Computed values

At the r2SCAN level, an O atom (bonded to 2 In, 1 Ga and 1 Zn; 3.82 Å from the defect) at an O vacancy holding one H (charge -1; as H on metal; the missing O was bonded to 3 In; nearest metals In at 2.1 Å, In at 2.6 Å, In at 2.6 Å, Ga at 2.6 Å and Ga at 3.1 Å) in amorphous In-Ga-Zn-O (In:Ga:Zn = 2:1:3) (remark: such values missed their lab check; a learned potential made the glass; the structure isn't a minimum in HSE06; it may ionize in a larger cell; metals trap two of the electrons, and in HSE06 such forms are almost never as stable as charge +1) shows a ¹⁷O C_Q of 1.83 MHz and a η (EFG) of 0.84.
At the PBEsol at r²SCAN's lattice level, Mg on Al's site next to interstitial H in rhombohedral LaAlO3 (R-3c) (charge -2, C1 symmetry, local vibrational mode: the 3rd highest of 3) (remark: may depend on the cell's size and k-points) shows a harmonic vibrational wavenumber of 1089 cm⁻¹.
According to PBEsol on rescaled r²SCAN geometries, an unsupported 0.62-nm-thick nanosheet with (010) faces, made of titanium disilicide (Fddd) (shortest axis: a, longest axis: c, atomic layers: 9, termination: Si on both faces (cut 0.72 Å above the next Ti layer), top-face adsorbate: ordered N, coverage: 4.9 atoms/nm²) (remark: this method missed its lab check on elements' work functions; partly reconstructed from the ideal cut) has a WF (avg. of top and bottom faces) of 5.07 eV.
At the r²SCAN+rVV10 level, single Hf atom on Se-deficient freestanding monolayer GaSe, one Se atom removed from the top surface (remark: this method missed its lab check; a lower state that displaces an atom of the sheet isn't counted) shows an E<sub>ads</sub> at the most favorable site, referenced to the isolated atom, positive for binding of 4.97 eV, a relative energy of the deepest site (zero: Hf atom in its bulk) of 1.72 eV and an energy relative to an adatom on the pristine sheet at its deepest site of -3.93 eV.
According to r2SCAN, an O atom (neighbours In at 2.12 Å (which has 5 O), In at 2.13 Å (5 O), In at 2.42 Å (5 O), In at 2.49 Å (6 O); 2.44 Å from the defect) at an O vacancy (charge +2; the missing O was bonded to 4 In; nearest metals In at 2.4 Å, In at 2.4 Å, In at 2.7 Å, In at 2.9 Å and Zn at 3.6 Å) in a-In-Zn-O (cation ratio In:Zn = 2:1) (remark: such values missed their lab check; a learned potential made the glass) has a ¹⁷O C_Q of 4.62 MHz and a η (EFG) of 0.23.
At the HISS level, the H<sub>i</sub>–C<sub>N</sub> pair in beta-silicon nitride (3-coordinate N site, mean N–Si bond length 1.74 Å, spin-only moments 1 μB (charge -1) and 0 μB (charge -2), charge -2 in a higher-lying local minimum) (remark: one charge is never the lowest (negative U); the pair isn't bound at some charges; this method missed its lab check) shows an ε(−/2−) − E<sub>v</sub> of 6.08 eV and an E<sub>c</sub> − ε(−/2−) of 0.55 eV.
According to ωB97M-V/C-PCM//B3LYP-D4, the Ge-Ge bond scission of the Ge model cluster GeH<sub>2</sub>(OH)-GeH<sub>3</sub> by F⁻ in the presence of NH<sub>4</sub>⁺ in water (3 more waters included explicitly, 1 mol dm⁻³ etchant with its components already associated, proceeds associatively) (remark: this method missed its lab check; the change with temperature is unreliable; ωB97M-V's barriers for Ge and SiGe are far above those from measured etch rates) has a log10 k (Eyring, per bond, k in s⁻¹, 80 °C, 1 M preassociated etchant) of -6.2.
According to r²SCAN+rVV10, a parallel bilayer of MgBr2 on HfSe2 with its upper layer shifted 5/6 of the cell's long diagonal from AbC CaB stacking (bottom-up stacking notation with anions in capitals, lattice-matched by strain, the AbC AbC registry lies at 1/3) (remark: not checked against measurements) has a stacking energy relative to AbC AbC of 40.21 meV per unit cell, an interlayer distance between facing atomic planes of 3.608 angstrom and a change in electrostatic potential from the bottom vacuum to the top vacuum of 85.4 mV.
According to r2SCAN, carbon substituted for silicon at the coherent interface between C54-phase TiSi<sub>2</sub>(001) and oxygen-terminated alpha-quartz SiO<sub>2</sub>(0001) (area per solute 0.59 nm², commensurate at 1:1 surface cells, twist angle of 0.1°, in-plane strains of -2.9% and -3.4% in SiO<sub>2</sub>, lattice axes labelled a < b < c) (remark: not checked against measurements; an idealized interface, with no sites tried inside the SiO2; the solute relaxes over 1 Å off that site) has a segregation energy from its most stable form, off the lattice sites beside an empty Si site, in bulk TiSi2 (negative if bound) (most stable site) of -2.96 eV.
According to ωB97M-V/SMD//B3LYP-D4, HF attack on a Zn(OH)(H<sub>2</sub>O)<sub>2</sub>-TeH cluster representing ZnTe with Zn–Te bond rupture in aqueous medium (3 additional explicit water molecules, 1 M etchant, pathway in which the metal first binds the incoming group) (remark: this method missed its lab check; a structure keeps a stray imaginary mode; includes the metal's uptake of water; the metal may hold too few waters) has an electronic energy of the second saddle point (Zn-Te breaking) relative to the separated-reactant asymptote of -65.9 kJ mol⁻¹.
According to RPBE, the MnP-type NiSi (011) twin boundary with Mn in place of Si (with 1.51 solute atoms per square nanometre) (remark: not checked against measurements; the solute's site lies off the boundary plane) has a ΔE<sub>seg</sub>, most stable site, referenced to the like site in bulk NiSi (negative for binding) of 0.12 eV.
At the r2SCAN level, tetragonal (P42/nmc) ZrO2 with Al on 6.25% of the cation sites and Cl on 3.12% of the anion sites (stress-free, one quasi-random Zr30Al2O62Cl2 cell) (remark: not checked against measurements) shows a computed E<sub>g</sub> (counting any defect levels) of 4.43 eV.
At the LAK ΔSCF on r²SCAN geometries level, a Zn atom (with a share of the trapped electrons; neighbours O at 1.90, 2.03 and 2.09 Å; nearest metal Zn at 2.43 Å; 2.95 Å from the defect) at interstitial H (charge -1; as a hydroxyl; nearest metals Zn at 2.5 Å, Zn at 2.5 Å, In at 2.7 Å, In at 2.9 Å and Zn at 3.0 Å) in a-In-Zn-O (cation ratio In:Zn = 1:2) (remark: not checked against measurements; a learned potential made the glass; it may ionize in a larger cell; metals trap two of the electrons, and in HSE06 such forms are almost never as stable as charge +1; includes a lasting rearrangement of the glass; without the cell's charged background, about 0.2 eV higher per unit of positive charge) shows a Zn 2p core-level binding energy shift relative to the Zn average in the defect-free film of -0.08 eV.
According to HISS, Se<sub>O</sub> in bixbyite indium oxide (Ia-3) (spin state with total moment 1 μB for defect charge +3 and 0 μB for defect charge +2, metastable form of the defect at charge +3) (remark: it has rearranged away from the named sites; one charge is never the lowest (negative U); such values missed their lab check) has a vertical luminescence energy for conduction-band electron capture, initial defect charge +3 of 2.24 eV.
According to HSE06, diffusion of interstitial K in α-beryllium oxide (path: the lowest for long-range travel within one plane, charge +1) (remark: not checked against measurements) has a lowest principal component of the activation elastic dipole tensor, transition state minus the orientation average of the ground state (positive if the crystal expands) of -10.3 eV, a ΔP<sub>2</sub> (ΔP<sub>1</sub> ≤ ΔP<sub>2</sub> ≤ ΔP<sub>3</sub>), principal values of the saddle-point elastic dipole minus the orientation-averaged ground-state dipole, positive = expansive of -7.5 eV and a largest eigenvalue of ΔP<sub>ij</sub> = P<sub>ij</sub>(saddle) − ⟨P<sub>ij</sub>(ground state)⟩ averaged over orientations (positive for lattice expansion) of 18.5 eV.
According to DD-r²SCAN, v<sub>Zr</sub> in zirconium silicate (I4<sub>1</sub>/amd) (spin state with total moment 0 μB for defect charge -2 and 1 μB for defect charge -3) (remark: a lower electronic state was found; one charge is never the lowest (negative U); one vibration describes it poorly; such values missed their lab check) has a S (q = -2, from the q = -3 geometry) of 30, an effective vibrational quantum ħΩ at charge -2 along the generalized coordinate Q between charge states -2 and -3 of 101 meV, a S (q = -3, from the q = -2 geometry) of 140 and an effective vibrational quantum ħΩ at charge -3 along the generalized coordinate Q between charge states -2 and -3 of 35 meV.
According to r²SCAN on r²SCAN+rVV10 geometries, a vacuum-separated Hf<sub>0.5</sub>Zr<sub>0.5</sub>O<sub>2</sub> (112) slab containing 8 cation planes and constructed from the tetragonal structure (space group P42/nmc) (indexing cell 3.6 × 3.6 × 5.2 Å, alternate-plane Hf/Zr order, substitution per face: 1 × (2 Cl for one O) per 37 Å²) (remark: not checked against measurements; it may have no barrier to the lower form; only metastable) has an E<sub>surf</sub> (mean of both faces, relative to the crystal and free HCl and H2O at 0 K) of 0.53 J/m^2, a relative energy ΔE with the bulk m-phase (P21/c) and isolated HCl and H<sub>2</sub>O at 0 K as reference states of 265.6 meV per cation and an abs. face-to-face vacuum-level offset of 0.11 eV.
At the r²SCAN on HSE06 geometries level, Ag<sub>Si</sub> in zinc blende Si<sub>0.5</sub>Ge<sub>0.5</sub> (F-43m) (an ordered alloy, charge -2, spin 1/2, about C1 symmetry, nucleus: Ge with 3 Si at 2.36 to 2.40 Å and 1 Ag at 2.46 Å, 3.93 Å from the atom with the most spin) (remark: the isotropic part lacks core polarization) shows an isotropic hyperfine coupling A<sub>iso</sub> of the ⁷³Ge nucleus of -30.6 MHz and a ⁷³Ge axial hyperfine parameter b (defined by A∥ = a + 2b) of -4.71 MHz.
According to r²SCAN+rVV10 on r²SCAN geometries, cleavage fracture on a (0001) plane decorated with Cu_Ru substitutional defects in ruthenium (P6<sub>3</sub>/mmc) (Γ_Cu = 15.79 nm⁻² (1 per primitive 2D cell), cell charge q = 0, cleaved between atomic planes spaced by 2.13 Å) (remark: not checked against measurements) has a change in rigid work of separation per Cu atom relative to the pure crystal of -0.82 eV, a critical stress σ<sub>c</sub> for rigid cleavage, estimated at the r²SCAN peak-stress opening of 28.4 GPa and a relative change in cohesive strength vs. the pure crystal (estimated at the r2SCAN peak-stress separation) of -30.8 %.
According to optB88-vdW//rev-vdW-DF2, the reaction SiCl<sub>4</sub>* → SiCl<sub>3</sub>* + Cl* on Ru/Si-terminated CsCl-type RuSi(110) with 16.5 Ru per nm² preadsorbed (supercell area of 0.97 nm²) (remark: the same calculation in rev-vdW-DF2 missed its lab check on clean surfaces' barriers; the program warned about an electronic state; the saddle is mainly another motion than the bond's breaking; DFT didn't follow the whole path; further bonds break past the saddle) has a forward barrier E<sub>a</sub>,fwd, referenced to the adsorbed reactant of 0.09 eV and a transition-state energy referenced to the vapour-phase reactant of -0.66 eV.
According to harmonic transition-state theory on rev-vdW-DF2, the reaction Rh(acac)(cod)* + H* → Rh(cod)* + Hacac* on Rh(100) (Hacac: acetylacetone (enol), acac: acetylacetonate, cod: 1,5-cyclooctadiene) (remark: this method missed its lab check on barriers; the saddle is only one stage's, and another may be higher; DFT didn't follow the whole path) has a log10(k<sub>f</sub>/s⁻¹) at 200 °C, per site at unit coverages of 4.2, a log10(k<sub>f</sub>/s⁻¹) at 300 °C, per site at unit coverages of 5.8, a log10(k<sub>f</sub>/s⁻¹) at 400 °C, per site at unit coverages of 6.9 and a log10 of the backward rate constant in site⁻¹ s⁻¹ at 300 °C and unit coverages of 4.0.
According to r²SCAN+rVV10, yttrium- and silicon-doped Pca2_1 ZrO<sub>2</sub> with the two dopants on 12.5% and 6.25% of the cation sites respectively and 3.12% of the O sites vacant for charge compensation (cell and ions relaxed to zero stress, single Zr<sub>26</sub>Y<sub>4</sub>Si<sub>2</sub>O<sub>62</sub> SQS cell, single-domain state, 1 along the long axis, 3 along P measured from the fluorite phase) (remark: not checked against measurements) has an elastic stiffness constant C<sub>11</sub> of 309 GPa, an elastic stiffness constant C<sub>22</sub> of 359 GPa, an elastic stiffness constant C<sub>33</sub> of 350 GPa, an elastic stiffness constant C<sub>23</sub> of 120 GPa, an elastic stiffness constant C<sub>13</sub> of 106 GPa and an elastic stiffness constant C<sub>12</sub> of 126 GPa.
According to rev-vdW-DF2, CH<sub>3</sub>CHI(ads) on Ir(111) precovered with cyclopentadienyl (Cp) groups at 1.9 per nm² (supercell area of 1.61 nm²) (remark: the layer has a lower arrangement that the search missed) has a q<sub>Bader</sub>(ads) of -0.08 e, an adsorption-induced work function change of -0.07 eV and a harmonic ν<sub>max</sub> of the adsorbate of 3001 cm⁻¹.
According to HISS, V_O plus 2 N replacing 2 neighboring O, near the a-ZrO<sub>2</sub>/a-Al<sub>2</sub>O<sub>3</sub> heterointerface (0.1 Å into the a-Al<sub>2</sub>O<sub>3</sub> from interface 1) (remark: one site in one model; involves a charge at which two N have bonded as N2 or its anion; a nearby site is lower; a lower state of another sort isn't counted; includes a wider rearrangement of the stack; the same calculation in HSE06 missed its lab check) has an ε(+5/+3) − E<sub>VBM</sub>, a-ZrO<sub>2</sub> of 2.65 eV, an ε(+4/+3) − E<sub>VBM</sub>, a-ZrO<sub>2</sub> of 2.58 eV and an ε(+3/+2) − E<sub>VBM</sub>, a-ZrO<sub>2</sub> of 2.91 eV.